First-principles data

HSE06 ΔSCF on r2SCAN+rVV10 geometries gives a C atom (in C6H17HfN2O; bonded to 3 H and N; 3.9 Å above the adsorbate-free surface's top heavy atom) of the adsorbed product of the step O-Hf(NEtMe)3* + H2O → O-Hf(NEtMe)2(OH)* + HNEtMe (earlier: Hf(NEtMe)4 binds at O-H and loses NEtMe as HNEtMe) on α-cristobalite SiO2(101) surface with 4.9 single silanol groups per nm² (adsorption density 0.61 nm⁻²) (remark: not checked against measurements; the product may have lower forms) a core-level C 1s binding-energy shift (relative to C bonded to 3 H and N in gaseous Hf(NEtMe)4) of -0.12 eV.
RPBE ΔSCF on r2SCAN+rVV10 geometries gives a C atom (bonded to H and 2 C, and to Mo of the surface; C-C 1.43 to 1.45 Å, C-surface Mo 2.53 Å) of intact adsorbed pyridine on clean Mo(110) (adsorption density 0.89 nm⁻²) (remark: not checked against measurements) a core-level C 1s binding-energy shift (relative to C bonded to H and 2 C in gaseous pyridine, 1.39 and 1.39 Å from its heavy neighbours, after adding the adsorbate-free surface's work function) of -1.91 eV.
r2SCAN ΔSCF on r2SCAN+rVV10 geometries gives a C atom (bonded to 3 H and C; C-C 1.47 Å) of intact adsorbed acetylacetone (enol) on pristine (0001) facet of α-phase Al2O3 (adsorption density 0.73 nm⁻²) (remark: not checked against measurements; at best metastable, as a reacted form is lower) a core-level C 1s binding-energy shift (relative to C bonded to 3 H and C in gaseous Hacac, 1.49 Å from its heavy neighbour) of -0.11 eV, an initial-state part of the C 1s shift (relative to C bonded to 3 H and C in gaseous Hacac, 1.49 Å from its heavy neighbour) of 0.85 eV and a final-state (screening) part of the C 1s shift (relative to C bonded to 3 H and C in gaseous Hacac, 1.49 Å from its heavy neighbour) of -0.96 eV.
r2SCAN ΔSCF on r2SCAN+rVV10 geometries gives a C atom (bonded to 2 H, C and S) of intact adsorbed BuSH on Ru(0001), with a quarter layer of O in hcp hollows (2×2) (coverage 0.99 per nm²) (remark: not checked against measurements) a core-level C 1s binding-energy shift (relative to C bonded to 2 H, C and S in gaseous BuSH, after adding the adsorbate-free surface's work function) of -1.18 eV, an initial-state part of the C 1s shift (relative to C bonded to 2 H, C and S in gaseous BuSH, after adding the adsorbate-free surface's work function) of 1.20 eV and a final-state (screening) part of the C 1s shift (relative to C bonded to 2 H, C and S in gaseous BuSH, after adding the adsorbate-free surface's work function) of -2.38 eV.